DFT results

Q: What does PBEsol0 give for a thin (11-20)-oriented layer of AlBN2 (~8 Å thick ({110} of the parent cubic lattice), outermost Al replaced by Sb)?
A: The calculated smallest direct gap is 4.455 eV.

Q: What does GGA-PBE give for the (010) surface of RuCo5Ni in Cm (5.1 Å film)?
A: The net moment is 1.39 μB/atom.